According to LAK on r2SCAN geometries, an In atom (neighbours O at 2.01, 2.03, 2.05 and 2.14 Å; nearest metal Zn at 2.86 Å; 2.47 Å from the defect) at an O vacancy (charge +2; the missing O was bonded to 1 In, 1 Ga and 2 Zn; nearest metals Zn at 2.1 Å, Zn at 2.3 Å, In at 2.5 Å, Zn at 3.0 Å and Ga at 3.1 Å) in amorphous InGaZnO4 (cooled at 3 K/ps) (remark: such values missed their lab check, which had only other elements; a learned potential made the glass; includes a lasting rearrangement of the glass) has a ¹¹⁵In C_Q of 262 MHz and an asymmetry η$_{Q}$ of the quadrupole coupling tensor of 0.53.